Simulation summary

r2SCAN meta-GGA gives (11-20) cleavage of Si3N4 (P6_3/m) (β-Si3N4 structure, cleaved with one atomic layer's atoms divided between the two surfaces, both N-terminated) (remark: this cut was chosen for its relaxed work, and a flat one may break fewer bonds) a rigid separation energy (at a rigid opening of 0.15 Å) of 0.321 J/m², a rigid separation energy (at a rigid opening of 0.3 Å) of 1.040 J/m², a rigid separation energy (at a rigid opening of 0.45 Å) of 1.913 J/m², a rigid separation energy (at a rigid opening of 0.6 Å) of 2.806 J/m², a rigid separation energy (at a rigid opening of 0.8 Å) of 3.915 J/m² and a rigid separation energy (at a rigid opening of 1.05 Å) of 5.084 J/m².
CCSD(T)//ωB97X-D3(BJ) gives dissociative electron capture by gaseous AsOF3 to give AsF3 + O⁻ (remark: not checked against measurements) a thermochemical threshold energy at 0 K of 1.57 eV.
r2SCAN ΔSCF on r2SCAN+rVV10 geometries predicts that an F atom (in CF; bonded to C) of reacted CF2 (split into CF (on Al and N) and F (on Al)) on clean (10-10)-oriented AlN surface (areal coverage of 1.08 per square nanometer) (remark: not checked against measurements; other products may be lower) has a core-level F 1s binding-energy shift (relative to F bonded to C in gaseous CF2) of -4.53 eV, an initial-state part of the F 1s shift (relative to F bonded to C in gaseous CF2) of -1.97 eV and a final-state (screening) part of the F 1s shift (relative to F bonded to C in gaseous CF2) of -2.56 eV.
harmonic transition-state theory on optB88-vdW//rev-vdW-DF2 predicts that Mo(NH3)Cl5* dissociation to MoCl5* + NH3* on β-Mo2N(001) (Mo/N termination) (remark: the same calculation in rev-vdW-DF2 missed its lab check on barriers; only an estimate, as no saddle converged) has a log10 of the forward rate constant in s⁻¹ (200 °C) of 7.8, a log10 of the forward rate constant in s⁻¹ (300 °C) of 8.8 and a log10 of the forward rate constant in s⁻¹ (400 °C) of 9.4.